LaO5TiY (P21/c, no. 14)
functional: DFT (r2SCAN)
calculated band gap: 3.96 eV